Simulation summary

1. hydrogen interstitial near the interface between monoclinic HfO2(001) and amorphous SiO2, 6.3 Å inside a-SiO2 from interface 1, coordinated by 1 O (q = +1) or 1 Si (q = -1): TASK (remark: one site in one model; shallow levels aren't counted; its depth differs with its charge) equilibrium defect charge state for EF at the monoclinic HfO2 VBM 1 e, lowest-energy charge state with EF at the CBM of monoclinic HfO2 -1 e